formula & space group & system & functional & result \\
\hline
Li2BeGe & F-43m & - & DFT (r2SCAN) & density 3.25 g/cm³; energy above competing phases 56 meV/atom; cohesive energy 2.95 eV/atom \\
EuTa2B6 & Immm, no. 71 & - & DFT (r2SCAN) & volume 11.1 Å³ per atom \\
TaReTe2 & P-6 & - & r2SCAN+rVV10 & density 9.47 g/cm³; cohesive energy 5.54 eV/atom; states at Fermi level 0.544 per eV per atom \\
YPS & P21/m & - & DFT (r2SCAN) & theoretical least direct gap 0.44 eV \\
UTc2Sn & Fm-3m & - & DFT-PBE & density 12.47 g/cm³; energy above competing phases 28 meV/atom; cohesive energy 5.87 eV/atom; states at Fermi level 1.61 per eV per atom \\
CaFeO2Br & C2/m & - & r2SCAN+U & theoretical least direct gap 2.73 eV \\
Cs2BaBr4 & Pbam, no. 55 & - & r2SCAN+rVV10 & volume 44.5 Å³ per atom \\
V2FePt3 & Cmmm & - & DFT (r2SCAN) & energy of formation -0.56 eV per atom \\
LiSiO(OH)3 & P1, no. 1 & - & r2SCAN+rVV10 & energy of formation -1.91 eV per atom \\
Ta2Mo2Fe3 & P6/mmm, no. 191 & - & DFT (r2SCAN) & energy of formation -0.03 eV per atom \\
Pb3Ni2O4(PO4)2 & C2/m, no. 12 & - & r2SCAN+U & theoretical band gap 0.00 eV \\
Ba2TaMoO6 & P63/mmc, no. 194 & - & DFT (r2SCAN) & volume 14.0 Å³ per atom \\
LiFeTeBr & P4/nmm & kelvin: 600 & PBEsol+DMFT at 600 K & magnetic ions' share of the states at the poorer edge of that gap 85 % \\
IrPSe & P213, no. 198 & start: r²SCAN & GW (G₀W₀@r2SCAN) & theoretical band gap 2.08 eV \\
YIrPtSi & Cmcm, no. 63 & - & DFT (r2SCAN) & volume 18.1 Å³ per atom \\
inverse perovskite Sm3InN & - & - & DFT-PBE & energy of formation -0.91 eV per atom \\
Eu4Sb2O & I4/mmm, no. 139 & - & r2SCAN+rVV10 & volume 28.0 Å³ per atom \\
BaPa2O6 & P63/mmc & - & r2SCANh & net moment 0.00 μB per atom \\
CsAgF6 & R-3, no. 148 & nonmagnetic calculation & DFT (r2SCAN) & volume 17.5 Å³ per atom \\
Hf3Ta3Rh8B6 & Pm-3m, no. 221 & nonmagnetic calculation & DFT (r2SCAN) & energy of formation 0.08 eV per atom \\
KNaS & Pnma, no. 62 & - & DFT-PBE & energy of formation -1.09 eV per atom \\
Sn5O6 & P21/c, no. 14 & - & DFT (r2SCAN) & electronic permittivity by r2SCAN 6.03 \\
BaAuRuO5 & Cmcm, no. 63 & - & DFT (r2SCAN) & volume 14.2 Å³ per atom \\
CaAgP & P-62m, no. 189 & - & hybrid DFT (HSE06) & theoretical least direct gap 0.18 eV \\
Na2PdS2 & Cmc21, no. 36 & - & rev-vdW-DF2 & energy of formation -0.89 eV per atom \\
Cu2MnCl4 & Cmmm, no. 65 & - & DFT (r2SCAN) & net moment 0.00 μB per atom \\
LiMgAs & R-3m, no. 166 & - & r2SCAN+rVV10 & net moment 0.00 μB per atom \\
Be2FeN2 & P-3m1, no. 164 & - & DFT (r2SCAN) & volume 7.6 Å³ per atom \\
AgHg2InS4 & Cm, no. 8 & - & hybrid DFT (HSE06) & theoretical band gap 0.67 eV \\
Ho2Ni3Ge & R-3m, no. 166 & - & DFT (r2SCAN) & energy of formation -0.56 eV per atom \\
Ca2Au3Zn14 & R3m & - & DFT (r2SCAN) & net moment 0.00 μB per atom \\
Li7Y3Ag2P6 & P31m, no. 157 & - & DD-r2SCANH with spin-orbit coupling & theoretical band gap 0.95 eV \\